Task: estimate the r2SCAN result for titanium-site tantalum in tetragonal TiAu2 (I4/mmm, tetragonal) (1 in 9).
Answer: unit-cell parameter a 3.441 angstrom, lattice parameter c 8.586 angstrom, average nearest-neighbor distance at the 10-coordinate dopant site 2.834 angstrom and relative change in volume per atom 0.410 %

Q: What does HSE06 give for monoclinic Li3ScB2O6 (P2_1/c, monoclinic)?
A: The unit-cell parameter a is 4.758 angstrom, the b lattice parameter is 5.940 angstrom and the lattice parameter c is 9.377 angstrom.

Task: estimate the r2SCAN result for tetragonal Ag3Cu (P4/mmm, tetragonal).
Answer: unit-cell parameter a 2.852 angstrom and lattice parameter c 15.61 angstrom

Q: What does r2SCAN give for orthorhombic Ba3Sr2Pt (Immm, orthorhombic)?
A: The unit-cell parameter a is 4.499 angstrom, the b lattice parameter is 6.291 angstrom, the lattice parameter c is 22.58 angstrom, the crystal density is 4.064 g cm⁻³, the average distance from each atom to its closest neighbor is 3.551 angstrom and the minimum nearest-neighbour distance is 3.123 angstrom.

Task: estimate the r2SCAN result for Zn substituting for Ta in M-type LuTaO4 (C2/c) (1 in 4).
Answer: unit-cell parameter a 6.895 angstrom, b lattice parameter 10.81 angstrom, lattice parameter c 5.057 angstrom, average nearest-neighbor distance at the 4-coordinate dopant site 1.970 angstrom and relative change in volume per atom 0.099 %

Task: estimate the r2SCAN result for lead-site aluminum (site 3 of 3) in xilingolite (Pb3Bi2S6) (16.7% Al).
Answer: unit-cell parameter a 14.02 angstrom, b lattice parameter 3.925 angstrom, lattice parameter c 20.51 angstrom, average nearest-neighbor distance at the 6-coordinate dopant site 2.506 angstrom and relative change in volume per atom -4.124 %

Task: estimate the r2SCAN result for cubic AgCr4AlS8 (F-43m, cubic) (remark: not the ground state).
Answer: unit-cell parameter a 10.10 angstrom

Q: What does r2SCAN give for Al substituting for Sb in famatinite Cu3SbS4 (I-42m) (1 in 4)?
A: The unit-cell parameter a is 5.331 angstrom, the lattice parameter c is 10.68 angstrom, the average nearest-neighbor distance at the 4-coordinate dopant site is 2.273 angstrom and the relative change in volume per atom is -2.082 %.